Simulation summary

[transition-state theory with Eckart tunneling on r2SCAN-D4//ωB97X-D3(BJ)] bimolecular gas-phase exchange HfH2F2 + SiH4 → HfH3F + SiH3F (remark: not checked against measurements): log10 of the bimolecular rate constant in cm³/(molecule·s) at 100 °C (high-pressure limit) = -27.3, log10 of the bimolecular rate constant in cm³/(molecule·s) at 200 °C (high-pressure limit) = -24.3, log10 of the bimolecular rate constant in cm³/(molecule·s) at 300 °C (high-pressure limit) = -22.3, log10 of the bimolecular rate constant in cm³/(molecule·s) at 400 °C (high-pressure limit) = -21.0
[transition-state theory with Eckart tunneling on ωB97M-V//ωB97X-D3(BJ)] the gas-phase addition Mo((CH3)3CN)2(N(CH3)2)2 + CH3OH → Mo((CH3)3CNH)((CH3)3CN)(N(CH3)2)2(CH3O) (remark: not checked against measurements; may be far slower at low pressure): log10 of the bimolecular rate constant in cm³/(molecule·s) at 100 °C (high-pressure limit) = -22.2, log10 of the bimolecular rate constant in cm³/(molecule·s) at 200 °C (high-pressure limit) = -20.9, log10 of the bimolecular rate constant in cm³/(molecule·s) at 300 °C (high-pressure limit) = -20.0, log10 of the bimolecular rate constant in cm³/(molecule·s) at 400 °C (high-pressure limit) = -19.3
[transition-state theory with Eckart tunneling on PBE0-D3(BJ)//ωB97X-D3(BJ) (ωB97X-V for some structures)] gas-phase protolysis Ru(acac)2(CO)2 + HI → Ru(acac)I(CO)2 + Hacac, Hacac: acetylacetone (enol), acac: acetylacetonate (remark: the same calculation in ωB97M-V missed its lab check on rates): log10 of the bimolecular rate constant in cm³/(molecule·s) at 100 °C (high-pressure limit) = -20.2, log10 of the bimolecular rate constant in cm³/(molecule·s) at 200 °C (high-pressure limit) = -18.8, log10 of the bimolecular rate constant in cm³/(molecule·s) at 300 °C (high-pressure limit) = -17.9, log10 of the bimolecular rate constant in cm³/(molecule·s) at 400 °C (high-pressure limit) = -17.2
[transition-state theory with Eckart tunneling on ωB97M-V//ωB97X-D3(BJ)] bimolecular gas-phase exchange VCl4 + Al(C2H5)3 → V(C2H5)Cl3 + Al(C2H5)2Cl (remark: not checked against measurements; part of the path wasn't followed, so the barrier may be higher; overstated, as the saddle lies below the reactants): log10 of the bimolecular rate constant in cm³/(molecule·s) at 100 °C (high-pressure limit) = -12.9, log10 of the bimolecular rate constant in cm³/(molecule·s) at 200 °C (high-pressure limit) = -13.4, log10 of the bimolecular rate constant in cm³/(molecule·s) at 300 °C (high-pressure limit) = -13.7, log10 of the bimolecular rate constant in cm³/(molecule·s) at 400 °C (high-pressure limit) = -13.9
[transition-state theory with Eckart tunneling on PBE0-D3(BJ)//ωB97X-D3(BJ)] gas-phase abstraction Ir(cod)Cp + CH3 → Ir(cyclo[CH2CH2CHCHCH2CHCHCH])Cp + CH4, cod: 1,5-cyclooctadiene (remark: not checked against measurements): log10 of the bimolecular rate constant in cm³/(molecule·s) at 100 °C (high-pressure limit) = -15.8, log10 of the bimolecular rate constant in cm³/(molecule·s) at 200 °C (high-pressure limit) = -15.4, log10 of the bimolecular rate constant in cm³/(molecule·s) at 300 °C (high-pressure limit) = -15.0, log10 of the bimolecular rate constant in cm³/(molecule·s) at 400 °C (high-pressure limit) = -14.7
[transition-state theory with Eckart tunneling on PW6B95-D3(BJ)//ωB97X-D3(BJ)] vapor-phase reaction of the amidinate Rh(Me-amd)(CO)2 with HI yielding RhH(Me-amd)I(CO)2, Me-amd: N,N'-dimethylacetamidinate (remark: the same calculation in ωB97M-V missed its lab check on rates; may be far slower at low pressure): log10 of the bimolecular rate constant in cm³/(molecule·s) at 100 °C (high-pressure limit) = -16.1, log10 of the bimolecular rate constant in cm³/(molecule·s) at 200 °C (high-pressure limit) = -15.6, log10 of the bimolecular rate constant in cm³/(molecule·s) at 300 °C (high-pressure limit) = -15.3, log10 of the bimolecular rate constant in cm³/(molecule·s) at 400 °C (high-pressure limit) = -15.1
[transition-state theory with Eckart tunneling on r2SCAN-D4//ωB97X-D3(BJ)] gas-phase ligand exchange Ni(CH2CHCH2)Cp + SiH2I2 → NiCpI + SiH2ICH2CHCH2 (remark: not checked against measurements; needs a change of spin, so may be far slower; another path, which needs no crossing of spins, may set the rate): log10 of the high-pressure-limit rate constant (cm³ molecule⁻¹ s⁻¹) for the triplet pathway at 100 °C = -29.8, log10 of the high-pressure-limit rate constant (cm³ molecule⁻¹ s⁻¹) for the triplet pathway at 200 °C = -26.6, log10 of the high-pressure-limit rate constant (cm³ molecule⁻¹ s⁻¹) for the triplet pathway at 300 °C = -24.5, log10 of the high-pressure-limit rate constant (cm³ molecule⁻¹ s⁻¹) for the triplet pathway at 400 °C = -23.0
[transition-state theory with Eckart tunneling on r2SCAN-D4//ωB97X-D3(BJ)] bimolecular gas-phase exchange SiCl2(CH3)2 + Al(CH3)3 → SiCl(CH3)3 + Al(CH3)2Cl (remark: not checked against measurements): log10 of the bimolecular rate constant in cm³/(molecule·s) at 100 °C (high-pressure limit) = -27.8, log10 of the bimolecular rate constant in cm³/(molecule·s) at 200 °C (high-pressure limit) = -25.2, log10 of the bimolecular rate constant in cm³/(molecule·s) at 300 °C (high-pressure limit) = -23.5, log10 of the bimolecular rate constant in cm³/(molecule·s) at 400 °C (high-pressure limit) = -22.2
[transition-state theory with Eckart tunneling on r2SCAN-D4//ωB97X-D3(BJ)] MoO2Cl2 + HBr → MoO2BrCl + HCl (gas-phase protonolysis) (remark: the same calculation in ωB97M-V missed its lab check on rates): log10 of the bimolecular rate constant in cm³/(molecule·s) at 100 °C (high-pressure limit) = -19.2, log10 of the bimolecular rate constant in cm³/(molecule·s) at 200 °C (high-pressure limit) = -18.0, log10 of the bimolecular rate constant in cm³/(molecule·s) at 300 °C (high-pressure limit) = -17.2, log10 of the bimolecular rate constant in cm³/(molecule·s) at 400 °C (high-pressure limit) = -16.5
[transition-state theory with Eckart tunneling on ωB97M-V//ωB97X-D3(BJ)] gas-phase silylation Ir(hfac)(CO)2 + Si2H6 → Ir(SiH3)(CO)2 + SiH3OC(CF3)(CHC(CF3)(O)), hfac: hexafluoroacetylacetonate (remark: not checked against measurements): log10 of the bimolecular rate constant in cm³/(molecule·s) at 100 °C (high-pressure limit) = -25.1, log10 of the bimolecular rate constant in cm³/(molecule·s) at 200 °C (high-pressure limit) = -23.0, log10 of the bimolecular rate constant in cm³/(molecule·s) at 300 °C (high-pressure limit) = -21.5, log10 of the bimolecular rate constant in cm³/(molecule·s) at 400 °C (high-pressure limit) = -20.5
[transition-state theory with Eckart tunneling on PW6B95-D3(BJ)//ωB97X-D3(BJ)] the gas-phase ligand exchange WH2Cp2 + SiCl4 → WHCp2Cl + SiHCl3 (remark: not checked against measurements): log10 of the bimolecular rate constant in cm³/(molecule·s) at 100 °C (high-pressure limit) = -33.9, log10 of the bimolecular rate constant in cm³/(molecule·s) at 200 °C (high-pressure limit) = -29.9, log10 of the bimolecular rate constant in cm³/(molecule·s) at 300 °C (high-pressure limit) = -27.3, log10 of the bimolecular rate constant in cm³/(molecule·s) at 400 °C (high-pressure limit) = -25.5
[transition-state theory with Eckart tunneling on PBE0-D3(BJ)//ωB97X-D3(BJ)] gas-phase abstraction Zr(N(CH3)2)4 + H → Zr(CH3NCH2)(N(CH3)2)3 + H2 (remark: not checked against measurements): log10 of the bimolecular rate constant in cm³/(molecule·s) at 100 °C (high-pressure limit) = -10.1, log10 of the bimolecular rate constant in cm³/(molecule·s) at 200 °C (high-pressure limit) = -10.1, log10 of the bimolecular rate constant in cm³/(molecule·s) at 300 °C (high-pressure limit) = -10.0, log10 of the bimolecular rate constant in cm³/(molecule·s) at 400 °C (high-pressure limit) = -10.0
[transition-state theory with Eckart tunneling on PBE0-D3(BJ)//ωB97X-D3(BJ)] gas-phase transfer of the allyl ligand from CpMo(CO)2(allyl) to SiH2Cl2, yielding CpMo(CO)2H and SiHCl2CH2CHCH2 (remark: not checked against measurements; part of the path wasn't followed, so the barrier may be higher): log10 of the bimolecular rate constant in cm³/(molecule·s) at 100 °C (high-pressure limit) = -34.9, log10 of the bimolecular rate constant in cm³/(molecule·s) at 200 °C (high-pressure limit) = -30.8, log10 of the bimolecular rate constant in cm³/(molecule·s) at 300 °C (high-pressure limit) = -28.1, log10 of the bimolecular rate constant in cm³/(molecule·s) at 400 °C (high-pressure limit) = -26.2
[transition-state theory with Eckart tunneling on CCSD(T)//ωB97X-D3(BJ)] insertion SiCl4(g) + GeH2(g) → GeH2ClSiCl3(g) (remark: the same calculation in ωB97M-V missed its lab check on rates; may be far slower at low pressure; its basis overbinds saddles with such heavy atoms, so the barrier is probably too low): log10 of the bimolecular rate constant in cm³/(molecule·s) at 100 °C (high-pressure limit) = -16.1, log10 of the bimolecular rate constant in cm³/(molecule·s) at 200 °C (high-pressure limit) = -15.5, log10 of the bimolecular rate constant in cm³/(molecule·s) at 300 °C (high-pressure limit) = -15.1, log10 of the bimolecular rate constant in cm³/(molecule·s) at 400 °C (high-pressure limit) = -14.8
[transition-state theory with Eckart tunneling on PW6B95-D3(BJ)//ωB97X-D3(BJ)] abstraction HfF4(g) + GeH3(g) → HfF3(g) + GeH3F(g) (remark: not checked against measurements; strong spin-orbit coupling is left out): log10 of the bimolecular rate constant in cm³/(molecule·s) at 100 °C (high-pressure limit) = -26.5, log10 of the bimolecular rate constant in cm³/(molecule·s) at 200 °C (high-pressure limit) = -23.0, log10 of the bimolecular rate constant in cm³/(molecule·s) at 300 °C (high-pressure limit) = -21.0, log10 of the bimolecular rate constant in cm³/(molecule·s) at 400 °C (high-pressure limit) = -19.7
[transition-state theory with Eckart tunneling on PW6B95-D3(BJ)//ωB97X-D3(BJ)] gas-phase protolysis Rh(EtCp)(cod) + HCl → Rh(cod)Cl + EtCpH, EtCpH: 1-ethylcyclopentadiene, cod: 1,5-cyclooctadiene (remark: the same calculation in ωB97M-V missed its lab check on rates): log10 of the bimolecular rate constant in cm³/(molecule·s) at 100 °C (high-pressure limit) = -22.9, log10 of the bimolecular rate constant in cm³/(molecule·s) at 200 °C (high-pressure limit) = -20.9, log10 of the bimolecular rate constant in cm³/(molecule·s) at 300 °C (high-pressure limit) = -19.6, log10 of the bimolecular rate constant in cm³/(molecule·s) at 400 °C (high-pressure limit) = -18.7
[transition-state theory with Eckart tunneling on r2SCAN-D4//ωB97X-D3(BJ)] gas-phase reaction HfI4 + SiCl(OSiH3)3 → HfClI3 + SiI(OSiH3)3, second reactant: a molecular model of a chloride; surface modeled: silica (remark: not checked against measurements; another of the model's groups binds in the highest saddle, which may lie too low): log10 of the bimolecular rate constant in cm³/(molecule·s) at 100 °C (high-pressure limit) = -28.8, log10 of the bimolecular rate constant in cm³/(molecule·s) at 200 °C (high-pressure limit) = -26.3, log10 of the bimolecular rate constant in cm³/(molecule·s) at 300 °C (high-pressure limit) = -24.6, log10 of the bimolecular rate constant in cm³/(molecule·s) at 400 °C (high-pressure limit) = -23.3
[transition-state theory with Eckart tunneling on PBE0-D3(BJ)//ωB97X-D3(BJ)] gas-phase reaction AlH(CH3)2 + CH3CH(CH3)OH → AlH(CH3CH(CH3)O)(CH3) + CH4 (remark: the same calculation in ωB97M-V missed its lab check on rates; overstated, as the saddle lies below the reactants): log10 of the bimolecular rate constant in cm³/(molecule·s) at 100 °C (high-pressure limit) = -11.4, log10 of the bimolecular rate constant in cm³/(molecule·s) at 200 °C (high-pressure limit) = -12.3, log10 of the bimolecular rate constant in cm³/(molecule·s) at 300 °C (high-pressure limit) = -12.8, log10 of the bimolecular rate constant in cm³/(molecule·s) at 400 °C (high-pressure limit) = -13.1
[transition-state theory with Eckart tunneling on r2SCAN-D4//ωB97X-D3(BJ)] the gas-phase protolysis Ti(N(CH3)2)3Cp + HCOOH → Ti(N(CH3)2)2(HCOO)Cp + HN(CH3)2 (remark: the same calculation in ωB97M-V missed its lab check on rates; a lower saddle may exist; overstated, as the saddle lies below the reactants): log10 of the bimolecular rate constant in cm³/(molecule·s) at 100 °C (high-pressure limit) = -9.7, log10 of the bimolecular rate constant in cm³/(molecule·s) at 200 °C (high-pressure limit) = -10.9, log10 of the bimolecular rate constant in cm³/(molecule·s) at 300 °C (high-pressure limit) = -11.8, log10 of the bimolecular rate constant in cm³/(molecule·s) at 400 °C (high-pressure limit) = -12.4
[transition-state theory with Eckart tunneling on PBE0-D3(BJ)//ωB97X-D3(BJ)] the gas-phase protolysis WHCl5 + H2 → WH2Cl4 + HCl (remark: the same calculation in ωB97M-V missed its lab check on rates; a lower saddle may exist): log10 of the bimolecular rate constant in cm³/(molecule·s) at 100 °C (high-pressure limit) = -23.3, log10 of the bimolecular rate constant in cm³/(molecule·s) at 200 °C (high-pressure limit) = -20.9, log10 of the bimolecular rate constant in cm³/(molecule·s) at 300 °C (high-pressure limit) = -19.4, log10 of the bimolecular rate constant in cm³/(molecule·s) at 400 °C (high-pressure limit) = -18.3
[transition-state theory with Eckart tunneling on CCSD(T)//ωB97X-D3(BJ)] Ta(CH3)2(NH2)Cl2 + NH3 → Ta(CH3)(NH2)2Cl2 + CH4 (gas-phase protonolysis) (remark: the same calculation in ωB97M-V missed its lab check on rates; its basis overbinds saddles with such heavy atoms, so the barrier is probably too low): log10 of the bimolecular rate constant in cm³/(molecule·s) at 100 °C (high-pressure limit) = -21.4, log10 of the bimolecular rate constant in cm³/(molecule·s) at 200 °C (high-pressure limit) = -19.9, log10 of the bimolecular rate constant in cm³/(molecule·s) at 300 °C (high-pressure limit) = -18.9, log10 of the bimolecular rate constant in cm³/(molecule·s) at 400 °C (high-pressure limit) = -18.1
[transition-state theory with Eckart tunneling on PW6B95-D3(BJ)//ωB97X-D3(BJ)] the gas-phase ligand exchange SnCl2 + Si(CH3)3(N(CH3)2) → Sn(N(CH3)2)Cl + SiCl(CH3)3 (remark: not checked against measurements): log10 of the bimolecular rate constant in cm³/(molecule·s) at 100 °C (high-pressure limit) = -24.6, log10 of the bimolecular rate constant in cm³/(molecule·s) at 200 °C (high-pressure limit) = -22.9, log10 of the bimolecular rate constant in cm³/(molecule·s) at 300 °C (high-pressure limit) = -21.8, log10 of the bimolecular rate constant in cm³/(molecule·s) at 400 °C (high-pressure limit) = -21.0
[transition-state theory with Eckart tunneling on PBE0-D3(BJ)//ωB97X-D3(BJ)] the gas-phase oxidative addition Rh(CH2CHCH2)(CO) + N2H4 → Rh(CH2CHCH2)(NH2)2(CO) (remark: the same calculation in ωB97M-V missed its lab check on rates; spin-contaminated; may be far slower at low pressure): log10 of the bimolecular rate constant in cm³/(molecule·s) at 100 °C (high-pressure limit) = -23.7, log10 of the bimolecular rate constant in cm³/(molecule·s) at 200 °C (high-pressure limit) = -21.8, log10 of the bimolecular rate constant in cm³/(molecule·s) at 300 °C (high-pressure limit) = -20.4, log10 of the bimolecular rate constant in cm³/(molecule·s) at 400 °C (high-pressure limit) = -19.5
[transition-state theory with Eckart tunneling on PBE0-D3(BJ)//ωB97X-D3(BJ)] protonolysis reaction IrF6 + (CH3)2NNH2 → Ir(CH3N(CH3)NH)F5 + HF in the gas phase (remark: the same calculation in ωB97M-V missed its lab check on rates; in ωB97M-V at 300 °C it's limited by collisions, so only an upper bound; needs a change of spin, so may be far slower; overstated, as the saddle lies below the reactants; strong spin-orbit coupling is left out): quartet-channel log₁₀[k_HPL/(cm³ molecule⁻¹ s⁻¹)] at 100 °C = -9.5, quartet-channel log₁₀[k_HPL/(cm³ molecule⁻¹ s⁻¹)] at 200 °C = -9.5, quartet-channel log₁₀[k_HPL/(cm³ molecule⁻¹ s⁻¹)] at 300 °C = -9.4, quartet-channel log₁₀[k_HPL/(cm³ molecule⁻¹ s⁻¹)] at 400 °C = -9.4
[transition-state theory with Eckart tunneling on PBE0-D3(BJ)//ωB97X-D3(BJ)] gas-phase ligand exchange Ir(acac)(CO)2 + AlH(CH3)2 → IrH(CO)2 + Al(acac)(CH3)2, acac: acetylacetonate (remark: not checked against measurements; a lower saddle may exist; overstated, as the saddle lies below the reactants): log10 of the bimolecular rate constant in cm³/(molecule·s) at 100 °C (high-pressure limit) = -9.5, log10 of the bimolecular rate constant in cm³/(molecule·s) at 200 °C (high-pressure limit) = -10.0, log10 of the bimolecular rate constant in cm³/(molecule·s) at 300 °C (high-pressure limit) = -10.9, log10 of the bimolecular rate constant in cm³/(molecule·s) at 400 °C (high-pressure limit) = -11.5
[transition-state theory with Eckart tunneling on r2SCAN-D4//ωB97X-D3(BJ)] abstraction Ga(CH3)3(g) + F(g) → Ga(CH2)(CH3)2(g) + HF(g) (remark: in ωB97M-V at 300 °C it's limited by collisions, so only an upper bound; overstated, as the saddle lies below the reactants; the pair may be trapped as a complex): log10 of the bimolecular rate constant in cm³/(molecule·s) at 100 °C (high-pressure limit) = -9.3, log10 of the bimolecular rate constant in cm³/(molecule·s) at 200 °C (high-pressure limit) = -9.2, log10 of the bimolecular rate constant in cm³/(molecule·s) at 300 °C (high-pressure limit) = -9.2, log10 of the bimolecular rate constant in cm³/(molecule·s) at 400 °C (high-pressure limit) = -9.1
[transition-state theory with Eckart tunneling on CCSD(T)//ωB97X-D3(BJ)] gas-phase conversion of Pt(CH3)2(CO)2 to Pt(SiH3)(CH3)(CO)2 via silylation by Si2H6 with release of SiH3CH3 (remark: not checked against measurements; a far lower saddle may exist; its basis overbinds saddles with such heavy atoms, so the barrier is probably too low): log10 of the bimolecular rate constant in cm³/(molecule·s) at 100 °C (high-pressure limit) = -28.6, log10 of the bimolecular rate constant in cm³/(molecule·s) at 200 °C (high-pressure limit) = -25.8, log10 of the bimolecular rate constant in cm³/(molecule·s) at 300 °C (high-pressure limit) = -24.0, log10 of the bimolecular rate constant in cm³/(molecule·s) at 400 °C (high-pressure limit) = -22.7
[transition-state theory with Eckart tunneling on PBE0-D3(BJ)//ωB97X-D3(BJ)] gas-phase protolysis SiCl(CH3)3 + CH3C(O)OH → Si(CH3)3(OC(CH3)(O)) + HCl (remark: the same calculation in ωB97M-V missed its lab check on rates): log10 of the bimolecular rate constant in cm³/(molecule·s) at 100 °C (high-pressure limit) = -27.8, log10 of the bimolecular rate constant in cm³/(molecule·s) at 200 °C (high-pressure limit) = -25.2, log10 of the bimolecular rate constant in cm³/(molecule·s) at 300 °C (high-pressure limit) = -23.4, log10 of the bimolecular rate constant in cm³/(molecule·s) at 400 °C (high-pressure limit) = -22.2
[transition-state theory with Eckart tunneling on PBE0-D3(BJ)//ωB97X-D3(BJ)] reaction SnCl2 + CH3C(O)OH → Sn(CH3C(O)O)Cl + HCl in the gas phase (remark: the same calculation in ωB97M-V missed its lab check on rates): log10 of the bimolecular rate constant in cm³/(molecule·s) at 100 °C (high-pressure limit) = -14.8, log10 of the bimolecular rate constant in cm³/(molecule·s) at 200 °C (high-pressure limit) = -14.8, log10 of the bimolecular rate constant in cm³/(molecule·s) at 300 °C (high-pressure limit) = -14.7, log10 of the bimolecular rate constant in cm³/(molecule·s) at 400 °C (high-pressure limit) = -14.6
[transition-state theory with Eckart tunneling on PW6B95-D3(BJ)//ωB97X-D3(BJ)] gas-phase reaction RuCp2 + Si(NH2)4 → Ru(NH2)Cp + Si(NH2)3(cyclo[CHCHCHCHCH]), second reactant: a molecular model of an amino group; surface modeled: silicon nitride (remark: not checked against measurements; in ωB97M-V at 300 °C it's limited by the products' separation, so only an upper bound; a second search found a slower path, over a saddle): log10 of the bimolecular rate constant in cm³/(molecule·s) at 100 °C (high-pressure limit) = -54.6, log10 of the bimolecular rate constant in cm³/(molecule·s) at 200 °C (high-pressure limit) = -44.3, log10 of the bimolecular rate constant in cm³/(molecule·s) at 300 °C (high-pressure limit) = -37.7, log10 of the bimolecular rate constant in cm³/(molecule·s) at 400 °C (high-pressure limit) = -33.8
[transition-state theory with Eckart tunneling on PBE0-D3(BJ)//ωB97X-D3(BJ) (ωB97X-V for some structures)] the gas-phase ligand exchange W((CH3)3CN)2(N(CH3)2)2 + AlH3 → WH((CH3)3CN)2(N(CH3)2) + AlH2(N(CH3)2) (remark: not checked against measurements; in ωB97M-V at 300 °C it's limited by collisions, so only an upper bound; overstated, as the saddle lies below the reactants; the pair may be trapped as a complex): log10 of the bimolecular rate constant in cm³/(molecule·s) at 100 °C (high-pressure limit) = -9.4, log10 of the bimolecular rate constant in cm³/(molecule·s) at 200 °C (high-pressure limit) = -9.3, log10 of the bimolecular rate constant in cm³/(molecule·s) at 300 °C (high-pressure limit) = -9.3, log10 of the bimolecular rate constant in cm³/(molecule·s) at 400 °C (high-pressure limit) = -9.3
[transition-state theory with Eckart tunneling on PW6B95-D3(BJ)//ωB97X-D3(BJ)] gas-phase protolysis MoO2(acac)2 + HN(CH3)2 → MoO2(N(CH3)2)(acac) + Hacac, Hacac: acetylacetone (enol), acac: acetylacetonate (remark: the same calculation in ωB97M-V missed its lab check on rates): log10 of the bimolecular rate constant in cm³/(molecule·s) at 100 °C (high-pressure limit) = -17.8, log10 of the bimolecular rate constant in cm³/(molecule·s) at 200 °C (high-pressure limit) = -17.3, log10 of the bimolecular rate constant in cm³/(molecule·s) at 300 °C (high-pressure limit) = -16.9, log10 of the bimolecular rate constant in cm³/(molecule·s) at 400 °C (high-pressure limit) = -16.6